First-principles data

- Y3Ir2Al3 [Pnma, no. 62]: r2SCAN Y 4d projected DOS at the Fermi level (states/eV per Y atom) 0.93, Ir 5d projected DOS at the Fermi level (states/eV per Ir atom) 0.45, Al 3p projected DOS at the Fermi level (states/eV per Al atom) 0.57